Calculated properties

| Formula | Space group | Case | Functional | Remark | ZFS parameter D (spin-spin only) [MHz] | Magnitude of the spin-spin contribution to the fine-structure parameter E [MHz] |
|---|---|---|---|---|---|---|
| MgO | Fm-3m | Li on Mg's site next to N on O's site, charge 0, spin 1, about C2v symmetry | PBEsol on HSE06 geometries | such values missed their lab check; not corrected for spin contamination | 29155 | 156 |